First-principles data

## monoclinic Cd₂SnGeP₂Sb₂ (space group #5)
r²SCAN results
mean distance from the Sb site to its 4 nearest neighbours: 2.749 Å

## tetragonal Ba₄CdO₅ (space group #87), on the lattice of Ba4SrO5
rSCAN results
calculated band gap: 2.3 eV

## orthorhombic WFeB₂ (space group #62), +1% uniaxial strain along [001]
PBEsol results
volume: 9 Å³/atom

## tetragonal Sc₃Ag₂In (space group #123)
PBEsol results
elastic constant C33: 104.0 GPa
elastic constant C44: 56.64 GPa
Poisson's ratio (Hill average): 0.318
longitudinal speed of sound in a polycrystal: 4.559 km/s
transverse speed of sound in a polycrystal: 2.353 km/s
elastic Debye temperature: 288.2 K